First-principles data

| crystal | symmetry | case | theory | result |
|---|---|---|---|---|
| ordered PtGe<sub>0.25</sub>Si<sub>0.75</sub> | Pm | ε_[010] = -0.8%, uniaxial | GGA-PBE | electronic density of states near the Fermi level (within about 0.2 eV) 0.248 states/eV per atom; strain energy E<sub>s</sub> 0.378 meV per atom; σ<sub>uniaxial</sub> (tensile > 0) -0.943 GPa |
| GeC<sub>3</sub>Si<sub>6</sub> | Cm | (001) plane strained biaxially by +1% | GGA-PBEsol | electronic density of states near the Fermi level (within about 0.2 eV) 0.111 states/eV per atom; strain energy E<sub>s</sub> 1.793 meV per atom; average in-plane stress (tensile positive) 2.131 GPa |
| MgGe2O5 | Cmcm | at 5 GPa | GGA-PBEsol | calculated E<sub>gap</sub> 2.72 eV |
| ScNbSe4 | P-6m2 | - | LDA (VWN) | electronic density of states near the Fermi level (within about 0.2 eV) 1.031 states/eV per atom |